First-principles data

Calculations on a (11-20) film of LuFrSe₂ (~8 Å thick, indexed on the ordered crystal's axes) with HSEsol yield a calculated smallest direct gap of 2.761 eV.